DFT results

We ran r2SCAN meta-GGA on LiNi16Si24Te8 (P-3m1) and found that its density is 5.59 g/cm³, its energy above competing phases is 70 meV/atom, its cohesive energy is 4.52 eV/atom and its states at Fermi level is 0.45 per eV per atom. We ran r2SCAN+U on VZnMg₆O₈ (P4/mmm) and found that its density is 4.27 g/cm³ and its energy above competing phases is 54 meV/atom. We ran r2SCAN meta-GGA on Au₂Mo₂CO₂ (R3̄m) and found that its density is 11.56 g/cm³, its cohesive energy is 5.38 eV/atom and its states at Fermi level is 0.166 per eV per atom. We ran r2SCANh on Ti₇CaBa₃₁SiN₃₂ (P1) and found that its density is 5.65 g/cm³ and its energy above competing phases is 62 meV/atom. We ran r2SCAN meta-GGA on Pd₂CsAs₂ (Cmcm) and found that its density is 6.17 g/cm³, its energy above competing phases is -56 meV/atom, its cohesive energy is 3.49 eV/atom and its states at Fermi level is 0.29 per eV per atom. When ZnBeSe2 (Pmc21) is calculated with r2SCAN meta-GGA, the density is 4.85 g/cm³ and the cohesive energy is 3.45 eV/atom. We ran r2SCAN meta-GGA on AlCo₃Fe₂ (P3̄m1) and found that its density is 7.67 g/cm³, its energy above competing phases is -4 meV/atom, its cohesive energy is 4.86 eV/atom and its states at Fermi level is 0.18 per eV per atom. We ran r2SCAN+rVV10 on Sn₁₆Cd₇MoMg₈As₃₂ (P4̄) and found that its density is 5.06 g/cm³, its energy above competing phases is 39 meV/atom and its cohesive energy is 3.12 eV/atom. We ran r2SCAN meta-GGA on Ta₇LiNaC₆N₂ (P3m1) and found that its density is 11.35 g/cm³, its energy above competing phases is 30 meV/atom, its cohesive energy is 7.41 eV/atom and its states at Fermi level is 0.25 per eV per atom. When CoFe₃Sc₂ (R3̄m) is calculated with r2SCAN meta-GGA, the density is 6.05 g/cm³, the energy above competing phases is -19 meV/atom, the cohesive energy is 4.71 eV/atom and the states at Fermi level is 0.31 per eV per atom. We ran r2SCAN+rVV10 on KCr2Te4 (R-3m) and found that its density is 5.61 g/cm³, its energy above competing phases is 35 meV/atom, its cohesive energy is 3.23 eV/atom and its states at Fermi level is 0.30 per eV per atom. We ran r2SCAN meta-GGA on RbAl6Si2F27 (R32) and found that its density is 3.25 g/cm³, its energy above competing phases is 25 meV/atom and its cohesive energy is 5.23 eV/atom. We ran r2SCAN meta-GGA on TaPtAl (F-43m) and found that its density is 12.18 g/cm³, its energy above competing phases is 26 meV/atom and its cohesive energy is 6.52 eV/atom. When InTlPt₂ (Pmmn) is calculated with r2SCAN meta-GGA, the density is 13.97 g/cm³, the energy above competing phases is 1 meV/atom, the cohesive energy is 4.37 eV/atom and the states at Fermi level is 0.33 per eV per atom. We ran r2SCAN meta-GGA on Lu₄Sc₂Hf₄C₈Bi (P2/m) and found that its density is 9.79 g/cm³, its cohesive energy is 6.78 eV/atom and its states at Fermi level is 0.18 per eV per atom. We ran r2SCAN meta-GGA on GaCoMg (P4/nmm) and found that its density is 5.69 g/cm³, its energy above competing phases is 173 meV/atom, its cohesive energy is 3.12 eV/atom and its states at Fermi level is 0.40 per eV per atom. When AlGa₃Co₈Ta₄ (P4/mmm) is calculated with r2SCAN meta-GGA, the density is 11.49 g/cm³, the energy above competing phases is 0 meV/atom, the cohesive energy is 5.51 eV/atom and the states at Fermi level is 0.19 per eV per atom. In the lab, InS (Pnnm) shows a density of 5.18 g/cm³. When orthorhombic indium(II) sulfide (Pnnm) is calculated with r2SCAN+rVV10, the density is 5.15 g/cm³, the energy above competing phases is -35 meV/atom and the cohesive energy is 3.57 eV/atom. We ran r2SCAN+rVV10 on Mg₄K₂Cs₃F₁₃ (I4/mmm) and found that its density is 4.24 g/cm³, its energy above competing phases is 16 meV/atom and its cohesive energy is 4.57 eV/atom. We ran r2SCAN meta-GGA on Al₅Pd₂Co₉Te₂ (I4/mmm) and found that its density is 7.83 g/cm³, its energy above competing phases is 159 meV/atom, its cohesive energy is 4.32 eV/atom and its states at Fermi level is 0.39 per eV per atom. We ran r2SCAN meta-GGA on Li2CdSnS4 (Pmn21) and found that its density is 3.40 g/cm³, its energy above competing phases is -10 meV/atom and its cohesive energy is 3.41 eV/atom. We ran r2SCAN meta-GGA on disilicon carbide (P4₂/ncm) and found that its density is 2.70 g/cm³, its energy above competing phases is 231 meV/atom and its cohesive energy is 5.62 eV/atom. When InHf2NS2 (R-3m) is calculated with r2SCAN meta-GGA, the density is 8.02 g/cm³, the energy above competing phases is 88 meV/atom, the cohesive energy is 5.78 eV/atom and the states at Fermi level is 0.26 per eV per atom. When Cu₃Te (Pmmn) is calculated with r2SCAN meta-GGA, the density is 7.71 g/cm³, the energy above competing phases is 207 meV/atom, the cohesive energy is 3.34 eV/atom and the states at Fermi level is 0.26 per eV per atom.